Simulation summary

Formula & Symmetry & System & Method & Remark & Energy relative to the Cm order with 46% unlike pairs [meV/atom] \\
\hline
Mg3 N4 Pb1 Sr1 & P1, #1 & 36% unlike-species pairs, Cm ordering & B1WC & doubtful: it includes the strain energy of another functional's geometry & -0.021 \\